DFT results

compound & symmetry & system & theory & remark & result \\
\hline
ordered Ca$_{3}$Sn$_{0.5}$Ge$_{0.5}$O & P4/mmm, no. 123 & under biaxial strain of +2.4% in the (001) plane & GGA-PBEsol & - & ΔE vs. the undeformed cell 9.720 meV/atom; mean in-plane normal stress in the tension-positive convention 3.020 GPa \\
ordered RbCl$_{0.5}$Br$_{0.5}$ & P4/mmm, no. 123 & under biaxial strain of +3% in the (001) plane & GGA-PBEsol & - & ΔE vs. the undeformed cell 8.012 meV/atom; mean in-plane normal stress in the tension-positive convention 1.270 GPa \\
YAlO$_{3}$ & R-3c, no. 167 & under biaxial strain of +0.75% in the (0001) plane & GGA-PBEsol & - & ΔE vs. the undeformed cell 1.577 meV/atom; mean in-plane normal stress in the tension-positive convention 3.653 GPa \\
Pd$_{5}$AlI$_{2}$ & - & nanosheet, uniaxially strained in-plane by +1.5%, normal to a shortest lattice vector & MACE-MPA-0 (machine-learned potential) & - & ΔE vs. the undeformed cell 1.040 meV/atom; uniaxial membrane stress (negative in compression) 1.047 N/m \\
SiO2 & C2 & -1.5% biaxial strain in the (001) plane & PET-OMat-S+D3(BJ) (machine-learned potential) & - & ΔE vs. the undeformed cell 2.525 meV/atom; mean in-plane normal stress in the tension-positive convention -1.397 GPa \\
CaCu5-type LaCo$_{5}$ & P6/mmm, no. 191 & (11-20) biaxial strain, ε$_{∥}$ = +1.6%, ε$_{⊥}$ = 0 & PET-OMat-S (machine-learned potential) & - & ΔE vs. the undeformed cell 5.242 meV/atom; mean in-plane normal stress in the tension-positive convention 3.345 GPa \\
wurtz-stannite Li$_{2}$CdSnS$_{4}$ & - & under biaxial strain of +1.2% in the (001) plane & PET-MAD-S 1.6 (machine-learned potential) & - & ΔE vs. the undeformed cell 1.629 meV/atom; mean in-plane normal stress in the tension-positive convention 0.933 GPa \\
Co$_{3}$Pt$_{2}$Ni$_{3}$ & P-4m2, no. 115 & (001) biaxial strain, ε$_{∥}$ = +2%, ε$_{⊥}$ = 0 & GGA-PBEsol & doubtful & ΔE vs. the undeformed cell 13.82 meV/atom \\
KHgSb & P6$_{3}$/mmc, no. 194 & -3% axial strain in the [1-100] direction & PET-OMAD-S (machine-learned potential) & - & ΔE vs. the undeformed cell 6.548 meV/atom; σ (uniaxial, tension positive) -2.027 GPa \\
TiSi$_{2}$O$_{6}$ & C222, no. 21 & -1.6% axial strain in the [010] direction & PET-OMat-S (machine-learned potential) & - & ΔE vs. the undeformed cell 1.031 meV/atom; σ (uniaxial, tension positive) -1.256 GPa \\
ordered In$_{0.2}$Ga$_{0.2}$Al$_{0.6}$P & Imm2, no. 44 & under biaxial strain of +2.4% in the (010) plane & GFN1-xTB (tight binding) & - & ΔE vs. the undeformed cell 10.76 meV/atom; mean in-plane normal stress in the tension-positive convention 3.118 GPa \\
MnNi$_{3}$ & P4/mmm, no. 123 & +1.6% axial strain in the [001] direction & MEAM (force field) & - & ΔE vs. the undeformed cell 1.157 meV/atom; σ (uniaxial, tension positive) 2.082 GPa \\
HgGeO3 & R32 & -1% biaxial strain in the (0001) plane & GGA-PBEsol & - & ΔE vs. the undeformed cell 2.910 meV/atom; mean in-plane normal stress in the tension-positive convention -3.819 GPa \\
HfTa$_{3}$O$_{8}$ & Pmmm, no. 47 & [010] axis strained by -4.5%, remaining dimensions unchanged & PET-MAD-S 1.6 (machine-learned potential) & - & ΔE vs. the undeformed cell 41.67 meV/atom; σ (uniaxial, tension positive) -27.24 GPa \\
GaB$_{3}$N$_{2}$P$_{2}$ & Imm2, no. 44 & under biaxial strain of +0.8% in the (010) plane & GFN1-xTB (tight binding) & - & ΔE vs. the undeformed cell 1.614 meV/atom; mean in-plane normal stress in the tension-positive convention 2.285 GPa \\
Si2CGe & P-4m2 & -2% biaxial strain in the (001) plane & PET-OMat-S (machine-learned potential) & - & ΔE vs. the undeformed cell 5.527 meV/atom; mean in-plane normal stress in the tension-positive convention -2.981 GPa \\
PdNiSi$_{2}$ & Pmn2$_{1}$, no. 31 & +5.4% [001]/[100] shear strain & PET-OMat-S (machine-learned potential) & - & ΔE vs. the undeformed cell 10.35 meV/atom; shearing stress (τ) 4.489 GPa \\
chalcopyrite BeSiN$_{2}$ & - & -1.2% axial strain in the [001] direction & PET-OMat-S+D3(BJ) (machine-learned potential) & - & ΔE vs. the undeformed cell 1.116 meV/atom; σ (uniaxial, tension positive) -3.604 GPa \\
trigonal Te & - & under biaxial strain of -0.8% in the (0001) plane & r²SCAN+D3(BJ) & - & ΔE vs. the undeformed cell 0.405 meV/atom; mean in-plane normal stress in the tension-positive convention -0.189 GPa \\
cubic Ag2O & Pn-3m & +1.6% uniaxial strain along [110], other dimensions held & PET-OMat-S (machine-learned potential) & - & ΔE vs. the undeformed cell 1.084 meV/atom; σ (uniaxial, tension positive) 1.163 GPa \\
ordered W$_{0.5}$Mo$_{0.5}$SSe & P-6m2, no. 187 & under biaxial strain of -3% in the (0001) plane & PET-OMAD-S+D3(BJ) (machine-learned potential) & - & ΔE vs. the undeformed cell 29.71 meV/atom; mean in-plane normal stress in the tension-positive convention -9.415 GPa \\
Cs$_{6}$OBr$_{4}$ & R-3c, no. 167 & under biaxial strain of -1.5% in the (10-10) plane & PET-OMAD-S (machine-learned potential) & - & ΔE vs. the undeformed cell 1.420 meV/atom; mean in-plane normal stress in the tension-positive convention -0.366 GPa \\
powellite (CaMoO$_{4}$) & - & under biaxial strain of -1% in the (001) plane & GGA-PBEsol & - & ΔE vs. the undeformed cell 1.399 meV/atom; mean in-plane normal stress in the tension-positive convention -1.813 GPa \\
HfVSe$_{4}$ & - & nanosheet, uniaxially strained by +0.5% along a shortest lattice vector & PET-OMat-S (machine-learned potential) & - & ΔE vs. the undeformed cell 0.173 meV/atom; uniaxial membrane stress (negative in compression) 0.299 N/m \\